First-principles data

LaAcO2 [R-3m] / r2SCAN meta-GGA / formation energy -2.9 eV/atom
In5O5(OH)Cl4 [P21/m] / optB86b-vdW / formation energy -1.5 eV/atom
Zr9N10 [P6_3/mmc] / r2SCAN meta-GGA / formation energy -1.8 eV/atom
ScTi8N11 [C2/m] / r2SCAN meta-GGA / formation energy -1.8 eV/atom
Ta7Sb [Im-3m] / r2SCAN meta-GGA / formation energy 0.0 eV/atom
BaHf2S4 [P21/m] / r2SCAN meta-GGA / formation energy -2.0 eV/atom
ordered Hg0.75Zn0.25F [P2_1/c] / r2SCAN+rVV10 / formation energy -1.7 eV/atom
Co5Al3 [P4/mmm] / r2SCAN meta-GGA / formation energy -0.4 eV/atom
Ca8HgGe15O40 [P1] / r2SCANh / formation energy -2.2 eV/atom
NaNiVO4 [Imma] / r2SCAN meta-GGA / formation energy -2.1 eV/atom
BaYAc2SbTe3 [P4/mmm] / r2SCAN+rVV10 / formation energy -1.7 eV/atom
CoNiZn [P-3m1] / r2SCAN meta-GGA / formation energy 0.0 eV/atom
TiSi17N24 [Pm] / r2SCAN meta-GGA / formation energy -1.3 eV/atom
Si6P2S9 [C2] / HSEsol / formation energy -0.6 eV/atom
NaTa12Nb4W5TeSe [P4mm] / r2SCAN meta-GGA / formation energy -0.2 eV/atom
BaSr7Cu4(NO4)(AsO4)7 [Pm] / r2SCAN+U / formation energy -2.0 eV/atom